We ran r2SCAN meta-GGA on ordered Sc<sub>0.25</sub>Ga<sub>0.25</sub>Al<sub>0.5</sub>N (P3m1) and found that its lattice constant a is 3.217 Å, its c-axis lattice parameter is 10.40 Å, its ρ is 4.003 g cm⁻³, its mean nearest-neighbour distance is 1.931 Å, its minimum first-shell coordination distance d<sub>min</sub> of Sc is 2.012 Å and its maximum distance from Sc to its first-shell neighbors is 2.159 Å.